Calculated properties

When Y2Al3Si2 (space group C2/m, #12) is calculated with DFT-r2SCAN, the reflectance (450 nm) is 58 %, the reflectance (550 nm) is 57 %, the reflectance (633 nm) is 57 % and the reflectance (650 nm) is 57 %.
When Na2SiAs2 (space group Ibam, #72) is calculated with DFT-r2SCAN, the distance to the next valence band is 0.59 eV.
We ran DFT-r2SCAN on MgTa2O6 (space group P321, #150) and found that its electrons per atom (filled shells, Ta 5d) is 2.3, its band centre from the valence band top (filled shells, Ta 5d) is -3.60 eV, its electrons per atom (filled shells, O 2p) is 5.0 and its band centre from the valence band top (filled shells, O 2p) is -2.24 eV.
When Rb2CuTaS4 (space group Fddd, #70) is calculated with r²SCAN+rVV10 shifted to the HSE06 gap, the refractive index at 589 nm (along a) is 2.36, the refractive index at 589 nm (along b) is 2.17 and the refractive index at 589 nm (along c) is 2.13.